According to LAK on r²SCAN geometries, an In atom (bonded to 6 O; 3.73 Å from the defect) at an O vacancy holding one H (charge +1; as H on metal; the missing O was bonded to 1 In, 1 Ga and 1 Zn; nearest metals Ga at 1.8 Å, Zn at 1.9 Å, In at 2.3 Å, Ga at 3.2 Å and Ga at 3.5 Å) in amorphous oxide with a metal composition of In:Ga:Zn = 3:2:1 (remark: such values missed their lab check, which had only other elements; a learned potential made the glass) has an indium-115 quadrupolar coupling C_Q of 269 MHz.